First-principles data

LaMgInSn [Pmmm]; r²SCAN; abs(CQ) for Mg 2.55 MHz; highest ν_NQR(Mg) 0.718 MHz; Vzz at the In nucleus -14.2 ×10²¹ V/m²; (Vxx − Vyy)/Vzz at the In site 0.63; abs(CQ) for In 264 MHz; highest ν_NQR(In) 42.6 MHz
ordered Cs₂Ge₀.₅Si₀.₅S₃ [Cm]; r²SCAN+rVV10; electron occupation of the 3p subshell per sulfur atom 4.9; occupied S 3p band centre relative to the VBM -1.51 eV